{"compound": "lanthanum titanium oxide (LaTiO)", "space_group": "P4/nmm, #129", "method": "MACE-MPA-0 (machine-learned potential)", "remark": "without LO-TO splitting", "highest zone-center phonon frequency [cm-1]": 273}